Simulation summary

Calculations on an O atom (bonded to 2 In, 1 Ga and 1 Zn; 3.34 Å from the defect) at an O vacancy (charge 0; the missing O was bonded to 1 In, 1 Ga and 1 Zn; nearest metals Ga at 1.8 Å, In at 2.1 Å, Zn at 2.4 Å, Ga at 2.8 Å and Ga at 3.2 Å) in glassy InGaZnO4 with DFT-r2SCAN (remark: not checked against measurements; a learned potential made the glass; it may ionize in a larger cell; with the core hole its sign may differ) yield an initial-state O 1s core-level binding energy shift relative to the O average in the defect-free film of 0.02 eV and an initial-state O 1s core-level binding energy shift relative to the same atom in the defect-free structure of 0.11 eV.